Calculated properties

crystal, space group, method, net magnetic moment [μB/atom]
tetragonal Fe7Ge, "I4/mmm, No. 139", r2SCAN, 2.32
AcBeNpN3, P21/m, r2SCAN, 0.00
orthorhombic NpOsSi, "Pnma, No. 62", r2SCAN, 0.00
triclinic NaNp2F8, "P-1, No. 2", r2SCAN, 0.64
tetragonal Mn2NiPt9, "P4/mmm, No. 123", r2SCAN, 0.92
tetragonal Mg30FeSnO32, "P4/mmm, No. 123", r2SCAN+U, 0.00
orthorhombic palladium(III) oxide (Pd2O3), "Cmmm, No. 65", r2SCAN, 0.03
tetragonal Co4Ni5, "I4/mmm, No. 139", r2SCAN, 1.21